DFT results

When the reaction As-As + HF → As-F + H-As of one molecule with one As-As bond in amorphous As2Se3 (at one 2.52 Å bond picked as typical, with the attacked As bonded to 2 Se and 1 As, and the leaving As to 2 Se and 1 As at angles of 93° and 106° to the bond, with the molecule beside it, before it reacts) is calculated with r2SCAN+rVV10 (remark: a learned potential made the glass), the Bader charge of the attacked As is 0.42 e, the Bader charge of the leaving As is 0.29 e, the Bader charge of the molecule's F is -0.80 e and the Bader charge of the transferred H is 0.67 e.